Computed values

ScW2Re3B4 (Pmmm) by r²SCAN → magnetization M 0.00 μ_B/atom
Mn7S2Cl10 (C2/m) by r²SCAN+U → magnetization M 0.00 μ_B/atom
CsCuThSe3 (Cmcm) by GGA-PBE → magnetization M 0.00 μ_B/atom
BaCdSiSe4 (Ama2) by r²SCAN+rVV10 → magnetization M 0.00 μ_B/atom
TiWBr6 (P42/m) by r²SCAN+U+rVV10 (remark: the magnetic order is undecided) → magnetization M 0.00 μ_B/atom
Cr2TiN3 (Immm) by GGA-PBE → magnetization M 0.00 μ_B/atom
NaAgLuF5 (Pmc21) by r²SCAN → magnetization M 0.00 μ_B/atom
Lu4BiO4Br (Cmmm) by r²SCAN → magnetization M 0.00 μ_B/atom